DFT results

Si, substitutional Te, q = +1, S = 1/2, approximately Td symmetry by HSE06 (remark: probably depends on the cell's size; sensitive to the k-mesh) => net spin on all the Si atoms 0.98 electrons, net spin on all the Te atoms 0.01 electrons